Simulation summary

| Formula | System | Method | Remark | d(C–H) [angstrom] | C-C bond distance [angstrom] | Height along the surface normal, measured from the adsorbate-free slab's topmost heavy atom [angstrom] |
|---|---|---|---|---|---|---|
| α-cristobalite SiO2(101) with 2.4 OSiMe3 and 2.4 OH per nm² | C atom (in C5H8O2; bonded to 3 H and C; one of 2 alike) of reacted acetylacetone (enol) (turned into C6H11O2 (with CH3 from the slab, on Si)), coverage 0.61 per nm² | r²SCAN+rVV10 | one of several forms of this termination; other products may be lower | 1.09 | 1.49 | -1.4 |